{"formula": "tetragonal Ba3Se5V", "sg": "No. 140", "xc": "r2SCAN+D4", "rigidity modulus [GPa]": 21, "E [GPa]": 53}
{"formula": "rhombohedral F6HgPd", "sg": "No. 148", "xc": "r2SCAN+rVV10", "rigidity modulus [GPa]": 13, "E [GPa]": 35}
{"formula": "tetragonal Ni2RuTa", "sg": "No. 123", "xc": "PBEsol", "rigidity modulus [GPa]": 124, "E [GPa]": 322}
{"formula": "tetragonal Se2Zn", "sg": "No. 84", "xc": "r2SCAN+rVV10", "rigidity modulus [GPa]": 10, "E [GPa]": 26}
{"formula": "rhombohedral As4Cs3IO12Ta2", "sg": "No. 148", "xc": "r²SCAN", "rigidity modulus [GPa]": 17, "E [GPa]": 42}
{"formula": "rhombohedral CrTe2Tl", "sg": "No. 166", "xc": "r2SCAN+rVV10", "rigidity modulus [GPa]": 23, "E [GPa]": 59}
{"formula": "CaGaGeN3", "sg": "Cc", "xc": "r²SCAN", "rigidity modulus [GPa]": 75, "E [GPa]": 195}
{"formula": "orthorhombic Hf2MgN3", "sg": "No. 62", "xc": "r²SCAN", "rigidity modulus [GPa]": 183, "E [GPa]": 439}
{"formula": "tetragonal Au4KLa2", "sg": "No. 139", "xc": "r²SCAN", "rigidity modulus [GPa]": 15, "E [GPa]": 38}
{"formula": "tetragonal Eu3GaO", "sg": "No. 127", "xc": "r²SCAN", "rigidity modulus [GPa]": 30, "E [GPa]": 75}
{"formula": "Co2MoAl", "sg": "Fm-3m", "xc": "r²SCAN", "rigidity modulus [GPa]": 102, "E [GPa]": 265}
{"formula": "alpha-Li2O5Te2", "xc": "r²SCAN", "rigidity modulus [GPa]": 21, "E [GPa]": 50}
{"formula": "orthorhombic N5Th4Ti", "sg": "No. 59", "xc": "r²SCAN", "rigidity modulus [GPa]": 101, "E [GPa]": 258}
{"formula": "tetragonal BiO8TaTh2", "sg": "No. 121", "xc": "r²SCAN", "rigidity modulus [GPa]": 30, "E [GPa]": 85}
{"formula": "orthorhombic ordered Mg0.4Cd0.2Zn0.4S", "sg": "No. 25", "xc": "r²SCAN", "rigidity modulus [GPa]": 25, "E [GPa]": 66}
{"formula": "orthorhombic Mg4NbRh4Zn", "sg": "No. 65", "xc": "r²SCAN", "rigidity modulus [GPa]": 64, "E [GPa]": 158}
{"formula": "tetragonal ordered Sn0.125Ge0.75Si0.125", "sg": "No. 121", "xc": "r2SCAN+rVV10", "rigidity modulus [GPa]": 52, "E [GPa]": 125}
{"formula": "orthorhombic AlB6Fe4", "sg": "No. 65", "xc": "r²SCAN", "rigidity modulus [GPa]": 119, "E [GPa]": 293}
{"formula": "tetragonal As3In4RbS2", "sg": "No. 115", "xc": "r2SCAN+rVV10", "rigidity modulus [GPa]": 19, "E [GPa]": 51}
{"formula": "tetragonal CrSi", "sg": "No. 129", "xc": "r²SCAN", "rigidity modulus [GPa]": 157, "E [GPa]": 384, "experiment": "CrSi (P213): Young's modulus = 269.78 GPa"}
{"formula": "orthorhombic MnMo17S36", "sg": "No. 38", "xc": "r2SCAN+rVV10", "rigidity modulus [GPa]": 38, "E [GPa]": 93}
{"formula": "V4Ni2Pt3", "sg": "Immm", "xc": "r²SCAN", "rigidity modulus [GPa]": 112, "E [GPa]": 287}
{"formula": "rhombohedral BaO24Sn7Ti8", "sg": "No. 146", "xc": "r²SCAN", "rigidity modulus [GPa]": 26, "E [GPa]": 62}
{"formula": "tetragonal Cr2Pt2Rh", "sg": "No. 139", "xc": "r²SCAN", "rigidity modulus [GPa]": 112, "E [GPa]": 285}